According to PET-OMat-S (machine-learned potential), ordered Mg₀.₂₅Zn₀.₇₅O (space group Cm, #8) (ordered, space group Cm) has an energy measured from that of the Pm ordering with an unlike-pair fraction of 38% of -0.470 meV per atom.
According to GFN1-xTB (tight binding), ordered Ga₀.₇₅Al₀.₂₅N (space group Cm, #8) has an energy measured from that of the Pm ordering with an unlike-pair fraction of 38% of -4.436 meV per atom.